Cs2ScInF6 in Fm-3m | r²SCAN | mass per unit volume: 4.43 g cm⁻³ | ΔE vs. competing phases: 49 meV per atom | atomization energy per atom: 4.60 eV/atom
BaMg$_{2}$Bi$_{2}$ in P$\bar{3}$m1, no. 164 | r²SCAN+rVV10 | net magnetization: 0.00 Bohr magnetons per atom
La$_{2}$MnO$_{4}$(111) in P4$_{2}$/ncm, no. 138 | r²SCAN+U | surface energy per unit area: 0.94 J/m²
YSbO3 in R-3 | r²SCAN+rVV10 | bulk modulus B$_{0}$: 36 GPa